First-principles data

Task: estimate the r²SCAN+U result for CoCrF5 [Immm].
Answer: electrons per atom (filled shells, Co 3d) 7.1, band centre from the valence band top (filled shells, Co 3d) -2.53 eV, electrons per atom (filled shells, Cr 3d) 3.8, band centre from the valence band top (filled shells, Cr 3d) -2.19 eV, electrons per atom (filled shells, F 2p) 5.7 and band centre from the valence band top (filled shells, F 2p) -3.93 eV